Simulation summary

We ran HISS on Cu_i near the a-HfO2/a-In3GaZn2O8 interface (amorphous In3GaZn2O8 side of interface 2, depth 0.5 Å, bound to 4 O and 1 Zn in the +3 charge state, 2 O and 1 Zn in the +1 state) (remark: one site in one model; the glass itself may hold the carrier; includes a wider rearrangement of the stack) and found that its trap energy ET − EV for the +2/+1 transition, with respect to the a-In3GaZn2O8 valence band is 2.74 eV.

We ran HISS on N-on-O substitutional defect near the amorphous Al2O3/amorphous In3GaZn2O8 heterointerface (layer: amorphous In3GaZn2O8, distance from interface 1: 2.4 Å, bonded atoms: 2 Ga + 1 Zn) (remark: one site in one model; the glass itself may hold the carrier; includes a wider rearrangement of the stack; not converged with the cell's size; its depth differs with its charge; the same calculation in HSE06 missed its lab check) and found that its trap energy ET − EV for the +5/0 transition, with respect to the a-In3GaZn2O8 valence band is 2.28 eV.